Calculated properties

Sr5Ga3 (I4/mcm)
functional: r²SCAN
magnetic moment: 0.07 μB/atom

Sc5Sb2 (Cmcm)
functional: r2SCAN+rVV10
G: 45 GPa
Young's modulus (Y): 113 GPa

CdTe (P63mc), (21-30) surface
functional: r²SCAN
specific surface energy: 0.32 J/m²

Ag2HgGeSe4 (I-4)
functional: HSE06
calculated E_g (direct): 0.82 eV
crystallographic density D_x: 6.23 g cm⁻³
energy above the convex hull of competing phases: -15 meV per atom

Nb2InC MAX phase (P63/mmc)
functional: r²SCAN
α²F-weighted log-average phonon energy from r2SCAN: 23.7 meV
London magnetic penetration depth of the defect-free crystal from r2SCAN: 55 nm
ξ_0 (clean limit, r2SCAN): 1512 nm
electron–phonon coupling constant times mean square phonon energy in r2SCAN: 431 meV²

Sc9Ni5Ge8 (Immm), (010) surface, no spin
functional: r²SCAN
specific surface energy: 1.62 J/m²

Sc6GeSe5 (Pmmm)
functional: r²SCAN
V/N: 20.5 Å^3/atom

Mg2Al2S5 (P-3m1)
functional: r2SCAN+rVV10
formation energy: -1.45 eV/atom

Fe5Ga3Ge2 (P4/mmm), no spin
functional: r²SCAN
crystallographic density D_x: 9.09 g cm⁻³
cohesive energy (E_coh): 3.73 eV/atom
density of states at the Fermi level: 0.965 per eV per atom

TaMn2B4 (Immm)
functional: r²SCAN
avg. imaginary dielectric constant from band-to-band transitions (800–2500 nm): 33.4
mean absorption cross section per unit volume of a small sphere in water at wavelengths from 700 to 1350 nm: 4.4 μm² per μm³
mean absorption cross section per unit volume of a small sphere in water at wavelengths from 400 to 700 nm: 14.0 μm² per μm³

Chevrel phase CaMo6Se8
functional: r2SCAN+rVV10
crystallographic density D_x: 6.67 g cm⁻³
energy above the convex hull of competing phases: 13 meV per atom
cohesive energy (E_coh): 4.82 eV/atom
density of states at the Fermi level: 0.52 per eV per atom

SrLa3Te4 (Cmmm)
functional: r2SCAN+rVV10
crystallographic density D_x: 6.14 g cm⁻³
energy above the convex hull of competing phases: 26 meV per atom
cohesive energy (E_coh): 4.95 eV/atom
density of states at the Fermi level: 0.56 per eV per atom

Y5Au2 (C2/c)
functional: r2SCAN, from the Fermi surface
⟨ω_p⟩: 1.46 eV

Rb2Cr3Te6 (C2/m)
functional: r²SCAN
remark: the magnetic order is undecided
largest local moment: 3.15 Bohr magnetons
net magnetization: 0.27 T
Fermi-level spin polarization magnitude: 36 %
ferromagnetic stabilization energy relative to the lowest competing magnetic order: 0.0 meV per magnetic atom

Fe3Pt4Cu (P4/mmm)
functional: PBEsol
mean spin polarisation of the phonon-limited current: 74 %
highest spin polarisation of the phonon-limited conductivity along any direction: 80 %
absolute value of the average spin polarisation of the phonon-limited current: 74 %
e-ph-limited resistivity at 300 K, minimised over current direction: 4.24 uOhm cm

half-Heusler LiAlSi
functional: r²SCAN
TDDFT absorption depth at 30.4 nm: 485.7 nm
TDDFT absorption depth at 58.4 nm: 144.9 nm
30.4 nm reflectivity calculated with time-dependent DFT: 0.08 %
58.4 nm reflectivity calculated with time-dependent DFT: 2.4 %
1/e absorption depth at 30.4 nm normalised to that at 58.4 nm: 3.4

MgGeP2 (I-42d), pair: Ge Mg
functional: a learned potential, in random cells that it relaxed and DFT didn't
MLIP ordering energy (MLIP-relaxed cells, no DFT relaxation): 118 meV per atom

Y2In (P63/mmc)
functional: r²SCAN
avg. imaginary dielectric constant from band-to-band transitions (800–2500 nm): 23.7
mean absorption cross section per unit volume of a small sphere in water at wavelengths from 700 to 1350 nm: 5.65 μm² per μm³
mean absorption cross section per unit volume of a small sphere in water at wavelengths from 400 to 700 nm: 18.4 μm² per μm³

Ti6PdIn (Pm-3)
functional: r²SCAN
magnetic moment: 0.00 μB/atom

MnNi4Al3 (Im-3m)
functional: r2SCAN, Reuss's bound at 300 K
bulk modulus (Reuss bound) at 300 K calculated with r²SCAN: 160.9 GPa

Ga2SiTe (I-42d), (211) surface
functional: r2SCAN+rVV10
specific surface energy: 0.84 J/m²

AgPt2Se4 (P2/m)
functional: r2SCAN+rVV10
formation energy: -0.35 eV/atom

CaSc2Te4 (C2/m)
functional: HSE06
calculated E_g (direct): 1.54 eV
calculated SOC-corrected band gap: 0.91 eV

Cs3SbS3 (P213)
functional: r2SCAN+rVV10
crystallographic density D_x: 3.84 g cm⁻³
energy above the convex hull of competing phases: -84 meV per atom
cohesive energy (E_coh): 3.24 eV/atom

Cu4Mo5O17 (P-1)
functional: r²SCAN
phonon mean-free-path at a normalised accumulated thermal conductivity of 0.5 at 300 K (Peierls–Boltzmann equation, r²SCAN): 27.0 nm
relative weight of four-phonon processes in the scattering of heat-conducting phonons at 300 K (r2SCAN Boltzmann transport): 13.3 %

CaTa2O6 (Pbcn)
functional: HSE06
calculated energy band gap: 6.06 eV
lab value: CaTa2O6 (phase not stated): band gap 4.0 eV

Lu2O2S (P-3m1)
functional: r²SCAN
K_0: 137 GPa

PbGa2O4 (Ama2)
functional: r2SCANh
calculated E_g (direct): 4.74 eV
calculated SOC-corrected band gap: 4.54 eV
crystallographic density D_x: 6.47 g cm⁻³
energy above the convex hull of competing phases: 2 meV per atom

half-Heusler ScNiBi, (110) surface, no spin
functional: r2SCAN+rVV10
vacuum work function: 3.80 eV

MgSn(CO3)2 (R-3)
functional: HSE06
calculated energy band gap: 4.92 eV

Al2SiO5 (Pnnm)
functional: r²SCAN
κ_ph,a (300 K, r2SCAN BTE): 7.91 W/mK
κ_lat,b (300 K, BTE, r2SCAN): 13.01 W/mK
κ_L,c(300 K) from DFT (r2SCAN) + phonon BTE: 14.84 W/mK
phonon mean-free-path at a normalised accumulated thermal conductivity of 0.5 at 300 K (Peierls–Boltzmann equation, r²SCAN): 51.6 nm
lattice contribution to the thermal conductivity at 300 K (directional average, single isotope per element, r2SCAN + BTE): 11.99 W/mK
relative weight of four-phonon processes in the scattering of heat-conducting phonons at 300 K (r2SCAN Boltzmann transport): 5.7 %
lab value: thermal conductivity 7.57 W/(m K) (andalusite, 298 K, natural), thermal conductivity 7.58 W/(m K) (andalusite, 293 K)

VFe3Si2 (P-3m1)
functional: r²SCAN
remark: only rough, in a semimetal
E_p,mid/E_p,max of the three principal plasma energies: 1